* FePt2Ni (I-4m2), (100)-oriented surface, 7.4 Å slab: HISS calculated band gap 0.00 eV
* Ba2IrGaN (P4/mmm): BLYP density of states within about 0.4 eV of the Fermi level 0.596 states/eV per atom
* TaV4Mo5 (P4/mmm): PBEsol elastic constant C33 406.0 GPa, elastic constant C44 50.86 GPa, Poisson's ratio (Hill average) 0.362, longitudinal speed of sound in a polycrystal 5.861 km/s, transverse speed of sound in a polycrystal 2.725 km/s, elastic Debye temperature 374.7 K
* IrO3 (R-3c), (11-20)-oriented surface, 7.2 Å slab: PBEsol work function 6.59 eV
* K2ScRuO6 (Fm-3m), Lu_Sc, 1 of 4 replaced: HSE06 (remark: doubtful: it includes the strain energy of another functional's geometry) substitution energy 0.24 eV
* Sn2S3Te (P3m1), Bi_Te, 1 of 4 replaced: rev-vdW-DF2 substitution energy -0.25 eV
* BaZnIn3 (I4mm), (100) surface, 7.1 Å film: SCAN+rVV10 (remark: doubtful) density of states within about 0.2 eV of the Fermi level 0.647 states/eV per atom
* Ca4Rh3H12 (Im-3m), N_H (1-fold site), 1 of 24 replaced: SevenNet-0 (machine-learned potential) substitution energy 1.09 eV
* ScTaCo2Bi2 (Pmn21), (100) surface, 8.6 Å film: r2SCAN electron affinity 3.91 eV
* Na2ZrTeO6 (R-3), In_Zr, 1 of 4 replaced: MGGAC net spin moment of the cell 0.993 μB, largest spin moment on one atom 0.072 μB
* Pd8Cu2In (C2/m), (001)-oriented surface, 11.8 Å slab: PBEsol density of states within about 0.2 eV of the Fermi level 0.924 states/eV per atom
* Sr2LuWO6 (C2/m), neutral Vac_Sr, 30 atoms per supercell: r2SCAN density of states within about 0.4 eV of the Fermi level 0.257 states/eV per atom